DFT results

DFT (r2SCAN) run on tetragonal La2Pd4CuZn3 intermetallic [P-4m2] finished: Cu 3d orbital occupancy per atom = 9.8, centroid of the occupied Cu 3d PDOS (E_F = 0) = -2.65 eV, Zn 3d orbital occupancy per atom = 10, centroid of the occupied Zn 3d PDOS (E_F = 0) = -7.35 eV
DFT (r2SCAN) run on Zr2Co5AlB2 [P4/mbm] finished: Zr 4d orbital occupancy per atom = 3.1, centroid of the occupied Zr 4d PDOS (E_F = 0) = -3.17 eV, Co 3d orbital occupancy per atom = 7.9, centroid of the occupied Co 3d PDOS (E_F = 0) = -2.34 eV, Al 3p orbital occupancy per atom = 2.5, centroid of the occupied Al 3p PDOS (E_F = 0) = -3.56 eV
DFT (r2SCAN) run on tetragonal La2Cu7Al intermetallic [P-4m2] finished: La 5d orbital occupancy per atom = 2.4, centroid of the occupied La 5d PDOS (E_F = 0) = -2.48 eV, La 4f orbital occupancy per atom = 0.2, centroid of the occupied La 4f PDOS (E_F = 0) = -1.93 eV, Cu 3d orbital occupancy per atom = 9.7, centroid of the occupied Cu 3d PDOS (E_F = 0) = -3.16 eV
DFT (r2SCAN) run on tetragonal strontium manganese platinum arsenide (Sr2MnPt3As4) [P-4m2] finished: Mn 3d orbital occupancy per atom = 5.5, centroid of the occupied Mn 3d PDOS (E_F = 0) = -3.40 eV, Pt 5d orbital occupancy per atom = 9.0, centroid of the occupied Pt 5d PDOS (E_F = 0) = -3.67 eV, As 4s orbital occupancy per atom = 1.7, centroid of the occupied As 4s PDOS (E_F = 0) = -11.53 eV
DFT (r2SCAN) run on orthorhombic Sr2Au3Sn5 intermetallic [Ibam] finished: Au 5d orbital occupancy per atom = 9.7, centroid of the occupied Au 5d PDOS (E_F = 0) = -5.09 eV, Sn 5s orbital occupancy per atom = 1.6, centroid of the occupied Sn 5s PDOS (E_F = 0) = -7.43 eV, Sn 5p orbital occupancy per atom = 3.0, centroid of the occupied Sn 5p PDOS (E_F = 0) = -3.21 eV
DFT (r2SCAN) run on tetragonal barium strontium oxide (Ba4SrO5) [I4/m] finished: Ba 5p orbital occupancy per atom = 6.0, barycentre of the filled part of the Ba 5p band referenced to the valence band edge E_v = -11.03 eV, O 2p orbital occupancy per atom = 5.4, barycentre of the filled part of the O 2p band referenced to the valence band edge E_v = -0.97 eV
DFT (r2SCAN) run on orthorhombic LaIn6Sn intermetallic [Cmmm] finished: In 5p orbital occupancy per atom = 1.7, centroid of the occupied In 5p PDOS (E_F = 0) = -3.15 eV, Sn 5s orbital occupancy per atom = 1.4, centroid of the occupied Sn 5s PDOS (E_F = 0) = -6.94 eV, Sn 5p orbital occupancy per atom = 2.4, centroid of the occupied Sn 5p PDOS (E_F = 0) = -2.86 eV
r2SCAN+rVV10 run on monoclinic rhodium tin sulfide (RhSnS4) [C2/m] finished: Rh 4d orbital occupancy per atom = 7.7, centroid of the occupied Rh 4d PDOS (E_F = 0) = -2.54 eV, Sn 5s orbital occupancy per atom = 1.2, centroid of the occupied Sn 5s PDOS (E_F = 0) = -7.50 eV, Sn 5p orbital occupancy per atom = 2.0, S 3p orbital occupancy per atom = 4.4
DFT (r2SCAN) run on monoclinic CoSb2 [P2_1/c] finished: Co 3d orbital occupancy per atom = 8.0, centroid of the occupied Co 3d PDOS (E_F = 0) = -1.82 eV, Sb 5s orbital occupancy per atom = 1.7, centroid of the occupied Sb 5s PDOS (E_F = 0) = -9.48 eV, Sb 5p orbital occupancy per atom = 3.3, centroid of the occupied Sb 5p PDOS (E_F = 0) = -3.38 eV
DFT (r2SCAN) run on BaIn2Sn3 [P6/mmm] finished: Ba 5p orbital occupancy per atom = 6.0, centroid of the occupied Ba 5p PDOS (E_F = 0) = -14.65 eV, In 5s orbital occupancy per atom = 1.5, centroid of the occupied In 5s PDOS (E_F = 0) = -4.75 eV, In 5p orbital occupancy per atom = 1.9, centroid of the occupied In 5p PDOS (E_F = 0) = -3.56 eV
DFT (r2SCAN) run on rhombohedral iridium indium sulfide (Ir3In2S2) [R-3m] finished: Ir 5d orbital occupancy per atom = 7.9, centroid of the occupied Ir 5d PDOS (E_F = 0) = -2.79 eV, In 5s orbital occupancy per atom = 1.2, centroid of the occupied In 5s PDOS (E_F = 0) = -5.91 eV, In 5p orbital occupancy per atom = 1.8, centroid of the occupied In 5p PDOS (E_F = 0) = -3.92 eV
DFT (r2SCAN) run on trigonal Ni6GaAl2 intermetallic [P-3m1] finished: Al 3p orbital occupancy per atom = 2.5, centroid of the occupied Al 3p PDOS (E_F = 0) = -4.32 eV